crystal	space group	case	experiment	method	remark	result
Mg2Nb2O7	C2/m	-	-	PBEsol	-	hole conductivity effective mass (directional harmonic mean) 1.527 m_e; median photon energy of the optical transitions 7.767 eV
BeCd3Se2Te2	Pmm2	-	-	SG4	-	hole conductivity effective mass (directional harmonic mean) 0.179 m_e; arithmetic mean of the Voigt and Reuss shear moduli 17.11 GPa; VRH-averaged elastic modulus E 46.11 GPa; median photon energy of the optical transitions 4.524 eV; Poisson's ratio (Hill) 0.348
Lu2Ge2O5	P-3m1	-	-	LDA	-	hole conductivity effective mass (directional harmonic mean) 1.594 m_e; median photon energy of the optical transitions 4.879 eV
C3H9ClSn	P21/m	at 1 GPa	-	TM	doubtful	hole conductivity effective mass (directional harmonic mean) 2.852 m_e
C7H5NS5	P-1	-0.5% [100] uniaxial strain	-	rVV10	doubtful	hole conductivity effective mass (directional harmonic mean) 1.641 m_e
Kr	Fm-3m	-	-	LDA	-	hole conductivity effective mass (directional harmonic mean) 1.358 m_e; arithmetic mean of the Voigt and Reuss shear moduli 3.22 GPa; VRH-averaged elastic modulus E 8.34 GPa; stiffness matrix element C11 9.42 GPa; stiffness matrix element C12 5.58 GPa
zinc telluride	P6422	at p = 2 GPa	ZnTe (zinc blende, F-43m) at ambient pressure: hole mass = 0.6 m_e (single value)	TASK	-	hole conductivity effective mass (directional harmonic mean) 0.320 m_e
C11H8BrN3O	P-1	at p = 2 GPa	-	LDA	-	hole conductivity effective mass (directional harmonic mean) 1.930 m_e
SrTaNO2	Pmc21	+1% uniaxial strain along [010]	-	r2SCAN	doubtful	hole conductivity effective mass (directional harmonic mean) 0.692 m_e
C3H7PO2	P-1	-	-	rVV10	-	hole conductivity effective mass (directional harmonic mean) 2.391 m_e
2H-BaNiO3	P63/mmc	-	-	PBEsol+U	-	hole conductivity effective mass (directional harmonic mean) 3.043 m_e
Pb2AlTaO6	Fm-3m	-	-	WC	-	hole conductivity effective mass (directional harmonic mean) 0.429 m_e
LaHfNO2	Imma	at 2.5 GPa	-	r2SCAN	-	hole conductivity effective mass (directional harmonic mean) 0.529 m_e
ScBiO4	Cmmm	at p = 4 GPa	-	r2SCAN	-	hole conductivity effective mass (directional harmonic mean) 1.610 m_e
ScInPbCl6	P312	-	-	r2SCAN	-	hole conductivity effective mass (directional harmonic mean) 1.679 m_e
Li2AgF3	P-3m1	at p = 1.5 GPa	-	EV93	doubtful	hole conductivity effective mass (directional harmonic mean) 3.163 m_e
ordered Mg0.4Hg0.4Zn0.2Se	Imm2	-	-	r2SCAN	-	hole conductivity effective mass (directional harmonic mean) 0.298 m_e
C4H8N10O8	P-1	-1.6% biaxial strain in the (010) plane	-	r2SCAN+D3(BJ)	doubtful	hole conductivity effective mass (directional harmonic mean) 5.385 m_e
wurtzite beryllium monoxide	-	-	-	r2SCAN+rVV10	-	hole conductivity effective mass (directional harmonic mean) 0.992 m_e
Cs2InBr5	P4/mmm	constrained to the Cs2InCl5 lattice	-	PBEsol	doubtful	hole conductivity effective mass (directional harmonic mean) 0.901 m_e
scheelite-type lanthanum orthoarsenate	-	constrained to the LaSbO4 lattice	-	PBEsol	doubtful	hole conductivity effective mass (directional harmonic mean) 2.433 m_e
C34H22S4	C2/m	-	-	HSE06+D3(BJ)	doubtful: the cell may not be fully relaxed	hole conductivity effective mass (directional harmonic mean) 1.380 m_e
C5FeO5	C2/c	at 1.5 GPa	-	mBEEF	doubtful	hole conductivity effective mass (directional harmonic mean) 6.241 m_e
magnesium zirconium trioxide	P4mm	-	-	PBEsol	doubtful	hole conductivity effective mass (directional harmonic mean) 1.479 m_e